Computed values

| Formula | Space group | Functional | Result |
|---|---|---|---|
| AgIrTe4 | P2/m | DFT (r2SCAN) | formation energy -0.20 eV/atom |
| [BO2(OH)](HNO3)15(XeF2)16 | Cm | r²SCAN+D4 | computed band gap 2.75 eV |
| GaRuO4 (110) surface | P2/c | DFT (r2SCAN) | surface energy 1.20 J/m2 |
| Al4TiO8 | C2/m | DFT (r2SCAN) | magnetic moment 0.00 μB/atom |
| Ga18O19(AsO4)5(NO3) | P1 | r²SCANh | formation energy -1.77 eV/atom |
| Ca5ZnO6 | C2/m | r²SCAN+rVV10 | shear modulus 76 GPa; Young's modulus 190 GPa |
| BaZrTe3 | Pnma | hybrid DFT (HSE06) | computed least direct gap 0.35 eV; computed band gap with spin-orbit coupling 0.20 eV |
| Cr3TiTe8 | P-3m1 | r²SCAN+rVV10 | exfoliation energy 22.9 meV/Å²; exfoliation energy without the dispersion term 6.9 meV/Å² |